rhombohedral Hf2MgC (space group R3m)
functional: GGA-PBEsol
direction-averaged ρλ: 15.43 10⁻¹⁶ Ω m²
basal-plane resistivity scaling figure of merit (ρ0λ): 13.15 10⁻¹⁶ Ω m²
(ρλ)_c: 23.62 10⁻¹⁶ Ω m²
ν_VRH: 0.350

Be2Nb (space group P6/mmm)
functional: GGA-PBEsol
direction-averaged ρλ: 11.72 10⁻¹⁶ Ω m²
basal-plane resistivity scaling figure of merit (ρ0λ): 23.56 10⁻¹⁶ Ω m²
(ρλ)_c: 5.849 10⁻¹⁶ Ω m²
ν_VRH: 0.182
polycrystalline P-wave velocity: 7.977 km/s
S-wave velocity of the polycrystalline material: 4.973 km/s

rhombohedral ZrLuN2 (space group R-3m)
functional: GGA-PBEsol
direction-averaged ρλ: 10.95 10⁻¹⁶ Ω m²
basal-plane resistivity scaling figure of merit (ρ0λ): 11.09 10⁻¹⁶ Ω m²
(ρλ)_c: 10.69 10⁻¹⁶ Ω m²
ν_VRH: 0.202
polycrystalline P-wave velocity: 6.774 km/s
S-wave velocity of the polycrystalline material: 4.138 km/s

rhombohedral LaCaTeSe (space group R3m)
functional: GGA-PBEsol
direction-averaged ρλ: 21.85 10⁻¹⁶ Ω m²
basal-plane resistivity scaling figure of merit (ρ0λ): 20.12 10⁻¹⁶ Ω m²
(ρλ)_c: 26.40 10⁻¹⁶ Ω m²
ν_VRH: 0.271
polycrystalline P-wave velocity: 4.149 km/s
S-wave velocity of the polycrystalline material: 2.325 km/s

tetragonal CuRh2Zr (space group P4/mmm)
functional: GGA-PBEsol
direction-averaged ρλ: 11.23 10⁻¹⁶ Ω m²
basal-plane resistivity scaling figure of merit (ρ0λ): 9.377 10⁻¹⁶ Ω m²
(ρλ)_c: 18.54 10⁻¹⁶ Ω m²
ν_VRH: 0.308
polycrystalline P-wave velocity: 5.641 km/s
S-wave velocity of the polycrystalline material: 2.972 km/s

tetragonal Zn2ScGe (space group P4/mmm)
functional: GGA-PBEsol
direction-averaged ρλ: 12.73 10⁻¹⁶ Ω m²
basal-plane resistivity scaling figure of merit (ρ0λ): 11.90 10⁻¹⁶ Ω m²
(ρλ)_c: 14.79 10⁻¹⁶ Ω m²
ν_VRH: 0.229
polycrystalline P-wave velocity: 5.181 km/s
S-wave velocity of the polycrystalline material: 3.071 km/s

HfTiNbSn (space group P4mm)
functional: GGA-PBEsol
direction-averaged ρλ: 13.41 10⁻¹⁶ Ω m²
basal-plane resistivity scaling figure of merit (ρ0λ): 12.89 10⁻¹⁶ Ω m²
(ρλ)_c: 14.58 10⁻¹⁶ Ω m²
ν_VRH: 0.317
polycrystalline P-wave velocity: 4.565 km/s
S-wave velocity of the polycrystalline material: 2.364 km/s

tetragonal AlWTa2 (space group P4/mmm)
functional: GGA-PBEsol
direction-averaged ρλ: 15.51 10⁻¹⁶ Ω m²
basal-plane resistivity scaling figure of merit (ρ0λ): 13.57 10⁻¹⁶ Ω m²
(ρλ)_c: 21.73 10⁻¹⁶ Ω m²
ν_VRH: 0.307
polycrystalline P-wave velocity: 4.783 km/s
S-wave velocity of the polycrystalline material: 2.522 km/s